Calculations on a monoclinic NiTi₂S₄(401̄) slab (space group No. 12) (top layer S, then Ti) with DFT (r2SCAN) yield a Δz of surface S (positive away from the slab center) of -0.03 angstrom. Calculations on a magnesium-on-tin antisite in tetragonal Mg₂SnSiP₄ (space group No. 82) with r2SCAN with HSE06 band edges (remark: further charges may be stable) yield a charge-state transition level (1-/2-) referenced to the VBM of 0.92 eV and a charge-state transition level (1-/2-) under the CBM of 1.42 eV.